First-principles data

## Sr2BiI (R-3m)
PET-OMat-S (machine-learned potential) results
bulk elastic modulus: 19 GPa

## tetragonal Pb2Hg3SeTe4 (I4mm, tetragonal)
DFT-PBEsol results
cell volume per atom: 29.0 Å^3/atom